First-principles data

the reaction Al(CH3CH(CH2)CH3)2(Cp)* → Al(CH3CH(CH2)CH3)(Cp)* + CH3CH(CH2)CH3* on Al-terminated Ni2Al3(10-11)
functional: optB88-vdW//rev-vdW-DF2
remark: the same calculation in rev-vdW-DF2 missed its lab check
transition-state energy referenced to the vapour-phase reactant: -1.66 eV

the aqueous oxidation of the Si-C bond of SiF3-CH2SiH3 (a cluster model of SiC or SiCO) by H2O2, 3 further explicit waters, etchant at 1 mol/L, multistep oxidation
functional: DLPNO-CCSD(T)/CBS//B3LYP-D4 plus ωB97M-V/SMD solvation
remark: this method missed its lab check
Gibbs energy change ΔG for forming the prereaction complex from the separated reactants at 25 °C: 35.7 kJ mol⁻¹
ΔG of the adduct intermediate with respect to the separate reactants at 25 °C: 63.8 kJ mol⁻¹
Gibbs energy of the second transition state relative to the separated reactants (Si-O forms, C-O forms, Si-C breaks, O-O breaks and H transfer, 25 °C): 128.6 kJ/mol
ΔG(separated reactants → product complex) at 25 °C: -274.2 kJ mol⁻¹

clean (001) face of TiSi₂ in the C54 structure, C atom (bonded to H, N and 2 C; one of 2 alike) of intact adsorbed SiH3(NiPr2), coverage 0.64 per nm²
functional: RPBE ΔSCF on r2SCAN+rVV10 geometries
remark: its lab check passed, but had no case like this; the thin slab distorts; the surface is metastable, as it has a lower form; a bond of the surface opens; the hole is probably overscreened in this small cell; a charge-transfer final state, so the main line may lie higher
C 1s BE (vs. EF, one-point calibration to experiment): 286.14 eV

TaSi₂ (space group #180), C40 structure, in shear on (0001) along [-12-10], other stresses relaxed
functional: r2SCAN
E_strain at shear strain γ = 24.5%: 295.0 meV atom⁻¹

C diffusion along the coincidence interface of Cu(111) with two sheets of 2H-MoS2, matched at 19:12 surface cells, rotated by 6.6°, MoS2 strained by -0.2% and -0.2%
functional: RPBE+D4
remark: the same calculation in r2SCAN missed its lab check; an idealized interface
[1̄01] diffusion activation energy, migration plus any defect formation: 0.94 eV
[12̄1] diffusion activation energy, migration plus any defect formation: 0.94 eV
change in diffusion activation energy from bulk to boundary (direction of lowest activation energy): -0.29 eV
minimum Qgb plus segregation energy, relative to lattice diffusion: -0.50 eV

Li on Ti's site in amorphous Ti42Si8N50, mean over sites
functional: r2SCAN
remark: not checked against measurements; a learned potential made the glass; some hops differ from the host atom's; only 2 sites gave a value; sites were chosen for an easy hop of the host's atom
defect-pair binding energy with a neighbouring V_Ti (positive: attractive, negative: repulsive): 0.07 eV
vacancy-hop activation energy relative to Ti self-diffusion (migration barrier difference minus binding energy): -1.04 eV

TiSi (space group Pnma), He trapped at a vacancy of Si
functional: r2SCAN+rVV10 on rescaled r2SCAN geometries
remark: not checked against measurements
log10 of the vacancy concentration per host atom required to trap 50% of the He at 100 °C: -39.8
log10 of the vacancy concentration per host atom required to trap 50% of the He at 400 °C: -22.1
log10 of the vacancy concentration per host atom required to trap 50% of the He at 800 °C: -14.0

tetragonal (P42/nmc) phase of HfO₂ doped with Y on 12.5% of cation sites, with 3.12% of the O sites vacant for charge compensation, clamped to the polar phase's (111) plane at -2% biaxial strain, in its own lowest orientation, one quasi-random Hf28Y4O62 cell
functional: r2SCAN+rVV10
remark: the tetragonal cell is distorted, and is tetragonal only on average
effective CN of Y: 7.7
mean bond length at Y sites: 2.321 angstrom
effective CN of Hf: 6.8
mean bond length at Hf sites: 2.133 angstrom
effective CN of O: 3.5
mean bond length at O sites: 2.150 angstrom

rhombohedral Bi₂Te₃ (space group #166), Sb_Bi, with the pure elements as reservoirs
functional: rev-vdW-DF2 with HSE06 band edges
remark: not checked against measurements
formation energy (EF = Eg/2): 0.28 eV
favoured charge state with the Fermi energy at the middle of the band gap: 0.00 e

polar orthorhombic (Pca21) Hf0.5Zr0.5O2 with Ba on 6.25% of the cation sites and compensating vacancies on 3.12% of the O sites, (001) film at 0% biaxial strain, one quasi-random Hf15Zr15Ba2O62 cell, uniform polarization reversal through the tetragonal structure
functional: HSE06 on r2SCAN+rVV10 geometries
remark: not checked against measurements; the tetragonal structure is distorted; the reversed state isn't stable
energy barrier to the tetragonal phase: 36.0 meV per formula unit

neutral Cd–S bond hydrolysis in Cd(OH)(H₂O)₂–SH (CdS cluster model) in water, 3 further explicit waters, in pure water, hydrolysis
functional: ωB97M-V/SMD//B3LYP-D4
remark: this method missed its lab check; the metal has fewer neighbors than in many solids, so may react far more easily than its film; the metal may hold too few waters; ωB97M-V's barriers on metals are below measured ones
gas-phase ΔEel part of the activation Gibbs energy at 25 °C: 110.8 kJ mol⁻¹
continuum solvation contribution to ΔG‡ at 25 °C: -39.0 kJ mol⁻¹
contribution of the zero-point energy change to the free energy of activation at 25 °C: -7.1 kJ mol⁻¹
finite-temperature enthalpy correction to the Gibbs free energy barrier (without ZPVE) at 25 °C: 0.0 kJ mol⁻¹
−TΔ‡S (25 °C): -1.3 kJ mol⁻¹

diamond (C), substitutional vanadium atom, charge 0, spin 1/2, about D2d symmetry, nucleus: C with 4 C at 1.54 to 1.56 Å, 2.97 Å from the atom with the most spin, mean of 4 alike
functional: PBEsol on HSE06 geometries
remark: not a gapped ground state in this method
¹³C Fermi contact term a: -0.81 MHz
b(¹³C) (where A∥ = a + 2b): 0.69 MHz
integrated spin magnetization in the atom's Voronoi volume: 0.000 electrons

single Sn adatom at a type-A step edge (square microfacet) of Pt(111)
functional: transition-state theory on r2SCAN+rVV10 with PBEsol's prefactor
remark: this method missed its lab check on barriers; the slab's magnetism may be an artefact
terrace hopping rate per path at 25 °C: 6.9e+08 s⁻¹
terrace hopping rate per path at 100 °C: 3.3e+09 s⁻¹
terrace hopping rate per path at 250 °C: 2e+10 s⁻¹
terrace hopping rate per path at 400 °C: 5.4e+10 s⁻¹

a single H adatom on Nb(100)
functional: r2SCAN+rVV10
remark: not checked against measurements
adatom binding energy relative to the free atom (negative = bound): -3.100 eV

vacuum-separated ZrO₂ (001) slab containing 6 cation planes and constructed from the non-centrosymmetric orthorhombic structure (space group Pca2_1), polar axis c, 1×2 cell, with 2 × (OH⁻ added on the positive face and H⁺ added on the negative face), doped with 2 La for Zr and 1 O vacancy per 53 Å² cell, dopants in the outermost cation layer at the polarization's positive face
functional: r2SCAN on r2SCAN+rVV10 geometries
remark: not checked against measurements
dopant solution energy (source: hexagonal La₂O₃, sink: monoclinic ZrO₂): -0.741 eV per La

amorphous 2:1:2 indium-gallium-zinc oxide, O atom (bonded to 1 In, 1 Ga and 2 Zn; 3.42 Å from the defect) at interstitial H (charge -1; as a hydroxyl; nearest metals Zn at 2.6 Å, Zn at 2.7 Å, In at 2.7 Å, Ga at 3.0 Å and Zn at 3.2 Å)
functional: r2SCAN
remark: such values missed their lab check; a learned potential made the glass; it may ionize in a larger cell; metals trap two of the electrons, and in HSE06 such forms are almost never as stable as charge +1; includes a lasting rearrangement of the glass
¹⁷O quadrupole coupling constant (C_Q): -3.66 MHz
ηQ: 0.41

w-InN, C_N, neutral, 1 unpaired electron, 1e20 defects/cm³, averaged over directions
functional: HSE06 (partly with r2SCAN force constants) + T-matrix and Boltzmann transport
remark: the same calculation in r2SCAN missed its lab check; leaves out scattering by the defect's spin or reorientation; rough, as its electronic state depends on the k-points
lattice thermal conductivity at 300 K with defect scattering from the mass difference only: 132 W/(m·K)
lattice thermal conductivity κL at 300 K including only the force-constant perturbation of the defect: 48.8 W/(m·K)

amorphous 3:1:1 indium-gallium-zinc oxide, O atom (bonded to 2 In and 2 Ga; to 2 In and 1 Ga without the defect; 3.71 Å from the defect) at an O vacancy with one H 2.1 Å away (charge -1; as H on metal; the missing O was bonded to 1 In and 3 Zn; the metals nearest to the vacant site are Zn at 1.6 Å, Zn at 1.9 Å, In at 2.0 Å, Zn at 2.7 Å and Zn at 3.3 Å)
functional: LAK on r2SCAN geometries
remark: such values missed their lab check; a learned potential made the glass; it may ionize in a larger cell; metals trap two of the electrons, and in HSE06 such forms are almost never as stable as charge +1
¹⁷O quadrupole coupling constant (C_Q): 2.03 MHz

Ti₂AlN (space group #194), Sn_N
functional: PBEsol on r2SCAN geometries
remark: not checked against measurements
solution energy of Sn relative to bulk Sn and N₂: 10.18 eV

the reaction CH3CH(CH3)OH* → CH3C(CH3)OH* + H* on Rh(111) precovered with 2.5 Me-amd per nm², 1.57 nm² cell, Me-amd: N,N'-dimethylacetamidinate
functional: RPBE//rev-vdW-DF2
remark: it binds differently on the clean surface; the clean surface's cell may differ in width
difference in gas-referenced transition-state energy between the covered and clean surfaces (covered − clean): 1.03 eV

substitutional fluorine impurity (F_O) in an amorphous oxide of In and Ga in the atomic ratio 1:1, at an O site originally bonded to Ga at 2.02 Å, In at 2.09 Å, In at 2.17 Å, In at 2.33 Å
functional: HSE06 (relaxed in HSE06)
remark: a learned potential made the glass; not checked against measurements; one site in one model
Fermi level, counted upwards from the conduction band minimum, at which the ion takes two electrons and parts into a neutral O vacancy and a distant ion (charge +1): 0.14 eV

amorphous form of Ga₂O₃, O atom (bonded to 3 Ga; 2.78 Å from the defect) at an O vacancy holding two H (charge 0; as two H on metals; the missing O was bonded to 3 Ga; nearest metals Ga at 1.8 Å, Ga at 1.9 Å, Ga at 2.0 Å, Ga at 2.8 Å and Ga at 3.2 Å)
functional: LAK on r2SCAN geometries
remark: such values missed their lab check; a learned potential made the glass
¹⁷O quadrupole coupling constant (C_Q): 5.02 MHz

Si(110), with one H on each top Si atom, etch step (*Si)(*SiH)Si(OH)2 + HF(g) → (*Si)SiF(OH)2 + *SiH2 (HF breaking the Si-Si chain bond; once the site has reacted with 1 H2O), 1.25 nm² cell
functional: r2SCAN+rVV10
remark: this method missed its lab check on barriers
ΔE‡ relative to the adsorbed reactants: 1.60 eV
barrier height relative to the separated reactants: 1.03 eV
energy barrier for the reverse reaction: 1.67 eV

interstitial O near the interface of HfO2/SiO2 on Si(001) (model 2), 3.2 Å into the amorphous HfO2 from interface 3, the second interface of SiO2 with HfO2, bonded to 1 Hf + 1 Si at charge -2
functional: HISS
remark: one site in one model; shallow levels aren't counted; includes a wider rearrangement of the stack; the defect moves or rebonds away from this site
q for all EF within the Si band gap: -2 e